Calculated properties

r2SCAN+rVV10 + transition-state theory with a kT/h prefactor predicts that a Si dangling bond with mixed back-bonding (two C, one N) near nitrided-SiO2-covered 4H-SiC(11-20) (0.6 Å into the 4H-SiC from interface 1, total charge 0, reaction: Si• + HCl → Si-Cl + H) (remark: one path at one site in one model; the products have a lower arrangement; not checked against measurements) has a zero-point-corrected log10 of the reverse reaction rate in s⁻¹ at 125 °C of 6.1 and a zero-point-corrected log10 of the reverse reaction rate in s⁻¹ at 400 °C of 9.1.
HISS + transition-state theory with a kT/h prefactor predicts that a regular O atom near the interface of amorphous Al2O3 on amorphous InGa3Zn2O8 (5.2 Å into the amorphous Al2O3 from interface 1, total charge +1, reaction: O-H → H on another O, sought towards the channel's middle) (remark: one path at one site in one model; not checked against measurements) has a zero-point-corrected log10 of the reverse reaction rate in s⁻¹ at 125 °C of 0.3 and a zero-point-corrected log10 of the reverse reaction rate in s⁻¹ at 400 °C of 5.7.
HSE06 + transition-state theory with a kT/h prefactor predicts that a near-interface Si dangling bond with one Ge and two Si back-bonds under HfO2/SiO2 on Si-strained Si0.75Ge0.25(001) (0.4 Å into the Si0.75Ge0.25 from interface 1, the upper (001) face of Si0.75Ge0.25 against SiO2, total charge 0, reaction: Si-H → bare Si + H in a nearby bond) (remark: one path at one site in one model; the products have a lower arrangement; this method missed its lab check) has a zero-point-corrected log10 of the reverse reaction rate in s⁻¹ at 125 °C of 5.7 and a zero-point-corrected log10 of the reverse reaction rate in s⁻¹ at 400 °C of 8.9.
RPBE + transition-state theory with a kT/h prefactor gives a Si dangling bond (backed by two Si and one O) near the interface of SiO2 on Si(001) (1.2 Å into the Si from interface 1, total charge 0, reaction: Si-H + H2O → Si-OH + H2) (remark: one path at one site in one model; the products have a lower arrangement; not checked against measurements) a zero-point-corrected log10 of the reverse reaction rate in s⁻¹ at 125 °C of 0.9 and a zero-point-corrected log10 of the reverse reaction rate in s⁻¹ at 400 °C of 6.0.
HSE06 + transition-state theory with a kT/h prefactor predicts that a Si dangling bond (backed by two Si and one Ge, a centre of the Pb family) near the interface of SiO2 on Si0.75Ge0.25(001) strained to the silicon lattice (0.9 Å into the Si0.75Ge0.25 from interface 1, total charge +1, reaction: Si-H → bare Si + H in a nearby bond) (remark: one path at one site in one model; more than one step, with one saddle converged; the products have a lower arrangement; this method missed its lab check) has a zero-point-corrected log10 of the reverse reaction rate in s⁻¹ at 125 °C of 5.3 and a zero-point-corrected log10 of the reverse reaction rate in s⁻¹ at 400 °C of 8.6.
HSE06 + transition-state theory with a kT/h prefactor gives an As dangling bond (backed by one As, one Ga and one In) near the interface of Al2O3 on As-terminated In0.5Ga0.5As(001) (1.4 Å into the In0.5Ga0.5As from interface 2, the lower As-terminated (001) face of In0.5Ga0.5As against Al2O3, total charge 0, reaction: As-H → bare As + H in a nearby bond) (remark: one path at one site in one model; the bonds that change differ from those named; not checked against measurements) a zero-point-corrected log10 of the reverse reaction rate in s⁻¹ at 125 °C of -5.1 and a zero-point-corrected log10 of the reverse reaction rate in s⁻¹ at 400 °C of 2.5.
HISS + transition-state theory with a kT/h prefactor predicts that O vacancy in the vicinity of the a-InGaZnO4/a-Al2O3 interface (1.4 Å into the amorphous Al2O3 from interface 2, total charge +1, reaction: H in the O vacancy → the vacancy + H on a nearby anion) (remark: one path at one site in one model; may include a change elsewhere in the stack; more than one step, with one saddle converged; the products have a lower arrangement; not checked against measurements) has a zero-point-corrected log10 of the reverse reaction rate in s⁻¹ at 125 °C of 0.2 and a zero-point-corrected log10 of the reverse reaction rate in s⁻¹ at 400 °C of 5.7.
HISS + transition-state theory with a kT/h prefactor predicts that a gallium dangling bond back-bonded to three nitrogen atoms near the interface of Al2SiO5 with the (0001) surface of GaN (0.9 Å into the GaN from interface 1, the Ga face, (0001), of GaN against Al2SiO5, total charge 0, reaction: Ga• + HF → Ga-F + H) (remark: one path at one site in one model; not checked against measurements) has a zero-point-corrected log10 of the reverse reaction rate in s⁻¹ at 125 °C of 4.0 and a zero-point-corrected log10 of the reverse reaction rate in s⁻¹ at 400 °C of 7.9.
r2SCAN + transition-state theory with a kT/h prefactor predicts that O vacancy in the vicinity of the a-InGaZn4O7/a-Al2O3 interface (6.7 Å into the amorphous InGaZn4O7 from interface 2, total charge 0, reaction: the O vacancy + H2 → 2 H on its cations) (remark: one path at one site in one model; the products have a lower arrangement; not checked against measurements) has a zero-point-corrected log10 of the reverse reaction rate in s⁻¹ at 125 °C of 2.8 and a zero-point-corrected log10 of the reverse reaction rate in s⁻¹ at 400 °C of 7.2.
HSE06 + transition-state theory with a kT/h prefactor predicts that O vacancy in the vicinity of the a-InGaZnO4/a-HfO2 interface (0.5 Å into the amorphous InGaZnO4 from interface 2, total charge +1, reaction: H in the O vacancy → the vacancy + H on a nearby anion) (remark: one path at one site in one model; the products have a lower arrangement; not checked against measurements) has a zero-point-corrected log10 of the reverse reaction rate in s⁻¹ at 125 °C of 8.2 and a zero-point-corrected log10 of the reverse reaction rate in s⁻¹ at 400 °C of 10.4.
r2SCAN + transition-state theory with a kT/h prefactor gives an O vacancy near the interface of amorphous SiO2 on amorphous InGaZnO4 (model 2) (1.2 Å into the amorphous InGaZnO4 from interface 1, total charge +1, reaction: H in the O vacancy → the vacancy + H on a nearby anion) (remark: one path at one site in one model; the products have a lower arrangement; not checked against measurements) a zero-point-corrected log10 of the reverse reaction rate in s⁻¹ at 125 °C of 7.6 and a zero-point-corrected log10 of the reverse reaction rate in s⁻¹ at 400 °C of 10.0.
r2SCAN+rVV10 + transition-state theory with a kT/h prefactor predicts that a near-interface N dangling bond with two Si back bonds for Si3N4 on polar-oriented Al0.25Ga0.75N (1.8 Å into the amorphous Si3N4 from interface 2, the N face, (000-1), of Al0.25Ga0.75N against Si3N4, total charge 0, reaction: among the atoms of N• + H2, a step that breaks N-H and N-H and forms N-Si, N-H and Si-H) (remark: one path at one site in one model; a more direct path may be much lower; the products have a lower arrangement; not checked against measurements) has a zero-point-corrected log10 of the reverse reaction rate in s⁻¹ at 125 °C of 9.6 and a zero-point-corrected log10 of the reverse reaction rate in s⁻¹ at 400 °C of 11.2.
RPBE + transition-state theory with a kT/h prefactor gives near-interface Si dangling bond (back bonds: 2 Si, 1 O) in a HfO2/SiO2/Si(001) stack (0.5 Å into the Si from interface 4, the lower (001) face of Si against SiO2, total charge 0, reaction: Si-H + H2S → Si-SH + H2) (remark: one path at one site in one model; the products have a lower arrangement; not checked against measurements) a zero-point-corrected log10 of the reverse reaction rate in s⁻¹ at 125 °C of -0.1 and a zero-point-corrected log10 of the reverse reaction rate in s⁻¹ at 400 °C of 5.4.
HSE06 + transition-state theory with a kT/h prefactor predicts that O vacancy in the vicinity of the a-In2O3/a-HfO2 interface (2.0 Å into the amorphous HfO2 from interface 1, total charge +1, reaction: H in the O vacancy → the vacancy + H on a nearby anion) (remark: one path at one site in one model; the products have a lower arrangement; not checked against measurements) has a zero-point-corrected log10 of the reverse reaction rate in s⁻¹ at 125 °C of 2.5 and a zero-point-corrected log10 of the reverse reaction rate in s⁻¹ at 400 °C of 7.0.
HSE06 + transition-state theory with a kT/h prefactor predicts that a near-interface N dangling bond with two Si back bonds for Si3N4 on polar-oriented GaN (3.3 Å into the amorphous Si3N4 from interface 2, the N face, (000-1), of GaN against Si3N4, total charge 0, reaction: N-H → bare N + H on a nearby anion) (remark: one path at one site in one model; not checked against measurements) has a zero-point-corrected log10 of the reverse reaction rate in s⁻¹ at 125 °C of 8.9 and a zero-point-corrected log10 of the reverse reaction rate in s⁻¹ at 400 °C of 10.8.
HSE06 + transition-state theory with a kT/h prefactor gives an O vacancy near the interface of amorphous Al2O3 on bixbyite In2O3(001) (0.0 Å into the amorphous Al2O3 from interface 2, total charge +1, reaction: H in the O vacancy → the vacancy + H on a nearby anion) (remark: one path at one site in one model; the products have a lower arrangement; not checked against measurements) a zero-point-corrected log10 of the reverse reaction rate in s⁻¹ at 125 °C of 1.8 and a zero-point-corrected log10 of the reverse reaction rate in s⁻¹ at 400 °C of 6.6.